{"compound": "amorphous In-Ga-O with In:Ga = 3:1", "system": "In atom (bonded to 5 O at 2.06 to 2.28 Å), quenched, defect-free, sample ID 3", "method": "HSE06 on r2SCAN geometries", "remark": "such values missed their lab check, which had only other elements; a learned potential made the glass", "quadrupole coupling C_Q of ¹¹⁵In [MHz]": -246}
{"compound": "a-InGaZnO4 at a low density of 5.24 g/cm³", "system": "In atom (bonded to 5 O; 2.68 Å from the defect) at an O vacancy holding one H (charge -1; as H on metal; the missing O was bonded to 1 In, 1 Ga and 1 Zn; nearest metals Zn at 1.5 Å, Ga at 1.9 Å, In at 2.2 Å, Zn at 2.7 Å and In at 3.1 Å)", "method": "LAK on r2SCAN geometries", "remark": "such values missed their lab check, which had only other elements; a learned potential made the glass; metals trap two of the electrons, and in HSE06 such forms are almost never as stable as charge +1; the sign means little, as η is near 1", "quadrupole coupling C_Q of ¹¹⁵In [MHz]": 181}
{"compound": "amorphous indium gallium zinc oxide with an atomic ratio of In:Ga:Zn = 4:1:1", "system": "In atom (bonded to 6 O at 2.06 to 2.42 Å), quenched, defect-free, sample ID 4", "method": "r2SCAN with semicore states", "remark": "such values missed their lab check, which had only other elements; a learned potential made the glass", "quadrupole coupling C_Q of ¹¹⁵In [MHz]": -339}
{"compound": "amorphous In2O3", "system": "In atom (bonded to 5 O at 2.08 to 2.24 Å), defect-free, quenched sample 2", "method": "r2SCAN with semicore states", "remark": "such values missed their lab check, which had only other elements; a learned potential made the glass", "quadrupole coupling C_Q of ¹¹⁵In [MHz]": 415}
{"compound": "amorphous indium gallium zinc oxide with an atomic ratio of In:Ga:Zn = 2:1:2", "system": "In atom (bonded to 5 O; 2.68 Å from the defect) at interstitial H (charge -1; as a hydroxyl; nearest metals Zn at 2.6 Å, In at 2.7 Å, In at 2.7 Å, Zn at 2.9 Å and In at 2.9 Å)", "method": "LAK on r2SCAN geometries", "remark": "such values missed their lab check, which had only other elements; a learned potential made the glass; it may ionize in a larger cell; metals trap two of the electrons, and in HSE06 such forms are almost never as stable as charge +1", "quadrupole coupling C_Q of ¹¹⁵In [MHz]": 265}
{"compound": "amorphous indium gallium zinc oxide with an atomic ratio of In:Ga:Zn = 10:1:1", "system": "In atom (bonded to 5 O; 3.97 Å from the defect) at an O vacancy (charge +2; the missing O was bonded to 2 In, 1 Ga and 1 Zn; nearest metals Zn at 1.9 Å, In at 2.3 Å, In at 2.5 Å, Ga at 2.5 Å and Ga at 3.6 Å)", "method": "HSE06 on r2SCAN geometries", "remark": "such values missed their lab check, which had only other elements; a learned potential made the glass", "quadrupole coupling C_Q of ¹¹⁵In [MHz]": 284}
{"compound": "amorphous In-Zn-O with In:Zn = 1:3", "system": "In atom (bonded to 5 O; 3.42 Å from the defect) at interstitial H (charge -1; as H on metal; nearest metals Zn at 1.6 Å, Zn at 1.8 Å, Zn at 1.8 Å, Zn at 2.5 Å and Zn at 3.3 Å)", "method": "HSE06 on r2SCAN geometries", "remark": "such values missed their lab check, which had only other elements; a learned potential made the glass; usually not the lowest form at this charge; the sign means little, as η is near 1", "quadrupole coupling C_Q of ¹¹⁵In [MHz]": -268}
{"compound": "amorphous indium gallium zinc oxide with an atomic ratio of In:Ga:Zn = 3:1:2", "system": "In atom (bonded to 5 O at 2.04 to 2.26 Å), quenched, defect-free, sample ID 4", "method": "LAK on r2SCAN geometries", "remark": "such values missed their lab check, which had only other elements; a learned potential made the glass; the sign means little, as η is near 1", "quadrupole coupling C_Q of ¹¹⁵In [MHz]": 224}
{"compound": "amorphous In-Zn-O with In:Zn = 5:1", "system": "In atom (bonded to 5 O; 3.29 Å from the defect) at an O vacancy (charge 0; the missing O was bonded to 3 In and 1 Zn; nearest metals In at 1.8 Å, Zn at 2.4 Å, In at 2.6 Å, In at 2.7 Å and In at 3.0 Å)", "method": "LAK on r2SCAN geometries", "remark": "such values missed their lab check, which had only other elements; a learned potential made the glass; it may ionize in a larger cell", "quadrupole coupling C_Q of ¹¹⁵In [MHz]": 200}
{"compound": "amorphous indium gallium zinc oxide with an atomic ratio of In:Ga:Zn = 3:1:1", "system": "In atom (bonded to 5 O at 2.05 to 2.47 Å), quenched, defect-free, sample ID 1", "method": "r2SCAN with semicore states", "remark": "such values missed their lab check, which had only other elements; a learned potential made the glass; the sign means little, as η is near 1", "quadrupole coupling C_Q of ¹¹⁵In [MHz]": 219}
{"compound": "amorphous indium gallium zinc oxide with an atomic ratio of In:Ga:Zn = 5:1:6", "system": "In atom (bonded to 5 O at 2.10 to 2.24 Å), quenched, defect-free, sample ID 1", "method": "HSE06 on r2SCAN geometries", "remark": "such values missed their lab check, which had only other elements; a learned potential made the glass", "quadrupole coupling C_Q of ¹¹⁵In [MHz]": 338}
{"compound": "amorphous In-Zn-O with In:Zn = 1:5", "system": "In atom (bonded to 5 O at 2.10 to 2.35 Å), quenched, defect-free, sample ID 1", "method": "r2SCAN", "remark": "such values missed their lab check, which had only other elements; a learned potential made the glass; the sign means little, as η is near 1", "quadrupole coupling C_Q of ¹¹⁵In [MHz]": 103, "field-gradient asymmetry η": 0.99}